Calculated properties

We ran hybrid DFT (HSE06) on Ba 3d5/2 in BaAg2S2 [P-3m1, no. 164] and found that its E_B measured from E_VBM is 774.80 eV.
When P 2p3/2 in wurtzite GaP [P63mc, no. 186] is calculated with hybrid DFT (HSE06), the E_B measured from E_VBM is 128.12 eV.
We ran DFT (r2SCAN) on Mg 2p in MgAl2O4 spinel [Fd-3m, no. 227] (reference: magnesium, in space group 194) and found that its E_B measured from E_VBM is 47.26 eV, its binding energy shift ΔE_B is -2.24 eV, its initial-state contribution to the core-level shift is -4.77 eV and its screening contribution to ΔE_B is 2.53 eV.
We ran hybrid DFT (HSE06) on the Fe 2p3/2 core level of grattarolaite (Fe3O3(PO4)) [R3m] and found that its E_B measured from E_VBM is 706.92 eV.
We ran DFT (r2SCAN) on Zn 2p in hexagonal ZnS (reference: zinc, in space group 194) and found that its E_B measured from E_VBM is 1020.98 eV, its binding energy shift ΔE_B is -0.82 eV, its initial-state contribution to the core-level shift is -2.08 eV and its screening contribution to ΔE_B is 1.26 eV.
We ran hybrid DFT (HSE06) on O 1s in rhombohedral BaTiO3 and found that its E_B measured from E_VBM is 526.19 eV.
We ran hybrid DFT (HSE06) on O 1s in calciotantite (CaTa4O11) and found that its E_B measured from E_VBM is 526.48 eV.
We ran hybrid DFT (HSE06) on Mo 3d5/2 in Y6MoO12 [R-3, no. 148] and found that its E_B measured from E_VBM is 229.48 eV.
When O 1s in CaO2 [I4/mmm, no. 139] is calculated with hybrid DFT (HSE06), the E_B measured from E_VBM is 529.21 eV.
We ran hybrid DFT (HSE06) on O 1s in gamma-Ba4Ta2O9 [P63/m, no. 176] and found that its E_B measured from E_VBM is 526.26 eV.
We ran hybrid DFT (HSE06) on Ru 3d5/2 in Lu2Ru2O7 [Fd-3m, no. 227] and found that its E_B measured from E_VBM is 279.66 eV.
When Ni 2p3/2 in SrNiO3 [P63mc, no. 186] is calculated with hybrid DFT (HSE06), the E_B measured from E_VBM is 852.93 eV.